Computed values

We ran PET-OMat-S (machine-learned potential) on MgPb₂Sn₂S₅ (space group R3m, No. 160) and found that its elastic stiffness constant C44 is 40.93 GPa, its isotropic Poisson ratio (VRH) is 0.291, its longitudinal sound velocity vl (polycrystalline) is 3.999 km s⁻¹, its vt (polycrystal) is 2.173 km s⁻¹ and its Debye temperature ΘD from the average sound velocity is 249.1 K.
When AuGeP (space group R3m, No. 160) is calculated with PET-OMAD-S (machine-learned potential), the elastic stiffness constant C44 is 12.02 GPa, the isotropic Poisson ratio (VRH) is 0.327, the longitudinal sound velocity vl (polycrystalline) is 3.751 km s⁻¹, the vt (polycrystal) is 1.903 km s⁻¹ and the Debye temperature ΘD from the average sound velocity is 229.3 K.
We ran PET-OMAD-S (machine-learned potential) on In₄BNP₄ (space group R3m, No. 160) and found that its elastic stiffness constant C44 is 31.18 GPa, its isotropic Poisson ratio (VRH) is 0.317, its Vickers hardness predicted by an empirical model is 5.022 GPa, its longitudinal sound velocity vl (polycrystalline) is 5.010 km s⁻¹, its vt (polycrystal) is 2.594 km s⁻¹ and its Debye temperature ΘD from the average sound velocity is 316.3 K.
When Pb₆SnSe₇ (space group R3̄m, No. 166) is calculated with GGA-PBEsol, the elastic stiffness constant C44 is 48.56 GPa, the isotropic Poisson ratio (VRH) is 0.261, the longitudinal sound velocity vl (polycrystalline) is 3.418 km s⁻¹, the vt (polycrystal) is 1.944 km s⁻¹ and the Debye temperature ΘD from the average sound velocity is 211.7 K.
When W₃MoN₄ (space group P3m1, No. 156) is calculated with PET-OMat-S (machine-learned potential), the elastic stiffness constant C44 is 52.10 GPa, the isotropic Poisson ratio (VRH) is 0.377, the longitudinal sound velocity vl (polycrystalline) is 5.652 km s⁻¹, the vt (polycrystal) is 2.516 km s⁻¹ and the Debye temperature ΘD from the average sound velocity is 370.1 K.
When Sc₂RuPt (space group P4/mmm, No. 123) is calculated with PET-OMat-S (machine-learned potential), the elastic stiffness constant C44 is 54.48 GPa, the isotropic Poisson ratio (VRH) is 0.313, the longitudinal sound velocity vl (polycrystalline) is 4.822 km s⁻¹, the vt (polycrystal) is 2.515 km s⁻¹ and the Debye temperature ΘD from the average sound velocity is 324.7 K.
When Sr₂CaTe₃ (space group P3̄m1, No. 164) is calculated with MACE-MPA-0 (machine-learned potential), the elastic stiffness constant C44 is 27.52 GPa, the isotropic Poisson ratio (VRH) is 0.235, the longitudinal sound velocity vl (polycrystalline) is 3.728 km s⁻¹, the vt (polycrystal) is 2.193 km s⁻¹ and the Debye temperature ΘD from the average sound velocity is 218.8 K.
When In₂AlNAs₂ (space group I4̄m2, No. 119) is calculated with GGA-PBEsol, the elastic stiffness constant C44 is 42.25 GPa, the isotropic Poisson ratio (VRH) is 0.312, the Vickers hardness predicted by an empirical model is 5.132 GPa, the longitudinal sound velocity vl (polycrystalline) is 4.806 km s⁻¹, the vt (polycrystal) is 2.512 km s⁻¹ and the Debye temperature ΘD from the average sound velocity is 300.4 K.